Formula  Case  Method  Remark  Result
Co(iPr-dad)2 adsorbed on Co/Si-terminated CoSi(100) precovered with 20.5 Co per nm²  1.56 nm² cell, iPr-dad: 1,4-diisopropyl-1,4-diazabutadiene  optB88-vdW//rev-vdW-DF2  the same calculation in rev-vdW-DF2 missed its lab check on clean surfaces  adsorption energy (negative if bound) -4.50 eV
dissociative electron attachment to gas-phase YCl2(SH) producing YCl2⁻ and SH  -  B2GP-PLYP-D3(BJ)//ωB97X-D3(BJ)  not checked against measurements  thermochemical threshold energy at 0 K 2.45 eV